Computed values

MnFeNi6 (P4/mmm), +1.5% biaxial strain in the (100) plane / MACE-MPA-0 (machine-learned potential) / E_strained − E_unstrained: 4.108 meV atom⁻¹ / direction-averaged in-plane stress σip (positive for tension): 3.739 GPa